DFT results

Task: estimate the PBEsol on HSE06 geometries result for a Ti atom occupying an Al lattice site neighboring an O atom occupying a N lattice site in wurtzite AlN (charge +1, spin 1/2, about Cs symmetry, nucleus: Al with 4 N at 1.87 to 1.90 Å, 3.16 Å from the atom with the most spin, mean of 2 alike).
Answer: quadrupole coupling eQVzz/h of ²⁷Al -2.18 MHz and net spin on the atom (in its Voronoi cell) 0.005 electrons